[DFT (PBEsol)] trigonal TiSiC₂ in P3m1, trigonal (remark: doubtful: it includes the strain energy of another functional's geometry): E_form = -0.12 eV per atom
[LAK] SrPd2Sb2 in P4/nmm (remark: doubtful: it includes the strain energy of another functional's geometry): E_form = -0.71 eV per atom
[PBE+U] orthorhombic Mn₂GeO₄ (manganese orthogermanate) in P2₁2₁2₁, orthorhombic: E_form = -2.11 eV per atom
[vdW-DF-cx] GeC2O6 in C2: E_form = -1.16 eV per atom
[SCAN] hexagonal Hf₄AlGeC₂ in P6̄m2, hexagonal (remark: doubtful: it includes the strain energy of another functional's geometry): E_form = -0.85 eV per atom
[DFT (PBEsol)] Cd6SeTe5 in P3m1: E_form = -0.40 eV per atom
[DFT (PBEsol)] MnP-type nickel germanide: E_form = -0.38 eV per atom
[DFT (PBE)] cubic perovskite barium manganite: E_form = -2.19 eV per atom
[DFT (r2SCAN)] monoclinic Y₂GeSiO₇ in Pm, monoclinic (remark: doubtful: it includes the strain energy of another functional's geometry): E_form = -3.19 eV per atom
[DFT (PBEsol)] A15 Mo3Si in Pm-3n (remark: doubtful: it includes the strain energy of another functional's geometry): E_form = -0.36 eV per atom [observed: formation enthalpy -117 kJ/mol, or -0.302 eV/atom (298 K)]
[PET-OMat-S (machine-learned potential)] orthorhombic TiTaGeSi₃ in C222, orthorhombic: E_form = -0.46 eV per atom
[DFT (PBEsol)] tetragonal HfTa₂Nb₂N₅ in I4mm, tetragonal: E_form = -1.34 eV per atom